DFT results

| formula | space group | method | bulk elastic modulus [GPa] |
|---|---|---|---|
| ordered TiGe0.0625Si1.9375 | C2 | DFT-r2SCAN | 148 |
| La3GaOS5 | Pnma | DFT-r2SCAN | 76 |
| Li3Hg3Sn intermetallic | Cmmm | r²SCAN+rVV10 | 38 |
| YTiNbO6 (yttrium titanium niobium oxide) | P21/c | r²SCAN+U | 166 |